Computed values

Zr2Si (I4/mcm), dilute As solute by r2SCAN meta-GGA (remark: it replaces Si) -> solution energy at the solubility limit -0.10 eV, solute misfit volume 0.7 Å³ per solute atom
Ga0.111In0.889As (F-43m, cubic), chemically disordered alloy by r²SCAN+rVV10 -> formation energy -0.36 eV per atom
LiCuO (I4/mmm), Cu vacancy by r²SCAN with HSE06 band edges (remark: further charges may be stable) -> acceptor ionization energy (0/-) 0.37 eV, E_c − ε(0/-) 1.92 eV
double perovskite OsBa2LiO6(100) slab, top layer half a layer of Ba, then O by r2SCAN meta-GGA -> on-site magnetic moment μ of the outermost Os atoms 0.37 μ_B